ZnMoN2 (P-3m1)
functional: LDA
remark: doubtful: it includes the strain energy of another functional's geometry
energy relative to the P63/mmc order: 311.3 meV/atom